Calculated properties

With r2SCAN, we obtain for O$_{6}$Pb$_{3}$W [No. 146] a V/N of 15.9 Å^3/atom.

Calculations on Br$_{2}$I$_{4}$MoY [No. 5] with r2SCAN+rVV10 yield a V/N of 48.2 Å^3/atom.

With r2SCAN, we obtain for B$_{3}$GeNa [No. 166] a V/N of 12.3 Å^3/atom.

With r2SCAN+U, we obtain for Li2Ni2TiO5 [Cm] a V/N of 9.0 Å^3/atom.

Calculations on zirconium trihydride (ZrH$_{3}$) [No. 223] with r2SCAN yield a V/N of 7.1 Å^3/atom.

With r2SCAN+U, we obtain for F$_{6}$FeKPd [No. 51] a V/N of 15.1 Å^3/atom.

With r2SCAN, we obtain for Cu$_{2}$Te$_{4}$Tl$_{2}$Zr [No. 134] (no spin) a V/N of 30.1 Å^3/atom.

With r2SCAN+rVV10, we obtain for I$_{5}$K$_{2}$Tl$_{3}$ [No. 12] a V/N of 46.8 Å^3/atom.